Computed values

According to PBEsol, Sc2Ni2SnTe(11-20) [R3m] (film 8.6 angstroms in thickness) has a surface energy per unit area of 1.48 J/m².
At the PBE level, CaSb2(010) [P21/m] (film 8.6 angstroms in thickness) shows a surface energy per unit area of 0.46 J/m².
At the LDA level, CuSe(10-10) [P63/mmc] (film 13.4 angstroms in thickness) (remark: doubtful: it includes the strain energy of another functional's geometry) shows a surface energy per unit area of 0.79 J/m².
At the r2SCAN level, the (11-20) surface of WSiC2 [R3m] (6.2 Å film) (remark: doubtful: it includes the strain energy of another functional's geometry) shows a surface energy per unit area of 2.06 J/m².
According to r2SCAN, TiTaCN(11-20) [R3m] (film 6.1 angstroms in thickness) has a surface energy per unit area of 3.21 J/m².
According to LDA, CaZn2Sb2(11-20) [P-3m1] (film 6.6 angstroms in thickness) has a surface energy per unit area of 0.66 J/m².
At the optB86b-vdW level, L12 Cu3Au(111) [Pm-3m] (film 4.3 angstroms in thickness) (remark: doubtful: it includes the strain energy of another functional's geometry) shows a surface energy per unit area of 1.41 J/m².
According to MEAM (force field), the (110) surface of B2 CoTi [Pm-3m] (16.9 Å film) has a surface energy per unit area of 2.78 J/m².
At the PBEsol level, ordered Cd0.5Hg0.5Te(11-20) [P3m1] (film 4.6 angstroms in thickness) shows a surface energy per unit area of 0.18 J/m².
At the EAM (force field) level, Fe3Ni2(110) [I4/mmm] (film 3.5 angstroms in thickness) shows a surface energy per unit area of 1.68 J/m².
At the PET-MAD-S 1.6 (machine-learned potential) level, LaAl4(100) [I4/mmm] (film 6.5 angstroms in thickness) shows a surface energy per unit area of 1.04 J/m².
According to LDA, ordered PbTe0.5S0.5(11-20) [R-3m] (film 4.4 angstroms in thickness) (remark: doubtful: it includes the strain energy of another functional's geometry) has a surface energy per unit area of 0.33 J/m².
At the PET-OMat-S (machine-learned potential) level, CsCl-type CoSi(110) (film 5.9 angstroms in thickness) shows a surface energy per unit area of 0.85 J/m².
According to PET-OMat-S (machine-learned potential), ordered MgS0.25Se0.75(11-20) [R3m] (film 10.3 angstroms in thickness) has a surface energy per unit area of 0.46 J/m².
According to PET-OMAD-S (machine-learned potential), the (110) surface of chalcopyrite MgSiN2 [I-42d] (4.9 Å film) has a surface energy per unit area of 2.17 J/m².
According to PBE, ordered Mg0.8Cd0.2Ag(110) [P4/mmm] (film 7.1 angstroms in thickness) has a surface energy per unit area of 0.75 J/m².